First-principles data

Crystal; Symmetry; Theory; Formation energy [eV/atom]
monoclinic CuP₁₅; P2₁/m; r2SCAN; 0.0
NaCl-type ZrS; -; r2SCAN; -1.6
tetragonal Ca₃YO₄; P4/mmm; r2SCAN; -3.2
trigonal ScHf₆Sn₂N₆; P3̄m1; r2SCAN; -1.6
rhombohedral LaCu₇In₆O₁₄; R3̄; HSE06; -1.4
BeSe; P63/mmc; HSE06; -0.4
low-temperature tetragonal La₂NiO₄; -; r²SCAN+U; -3.0
Li2MgGeS4; I-4; r2SCAN; -1.2
Rb3Sc3PoSe5; Cm; r2SCAN; -1.7
monoclinic Mg₄MnTaN₆; Cm; r2SCAN; -1.0
orthorhombic Cu₂Ni₂Mo₃O₁₂; Pnma; r²SCAN+U; -1.6
Zr2SnIrTe2; P-4m2; r2SCAN; -0.7
rhombohedral YZnAsO; R3̄m; r2SCAN; -2.0
Mg6VO8; I4/mmm; r²SCAN+U; -2.9
Sc5Hf3Hg3B12N; P3m1; r2SCAN; -0.9
trigonal ordered HfSe₁.₇₅S₀.₂₅; P3m1; r²SCAN+rVV10; -1.6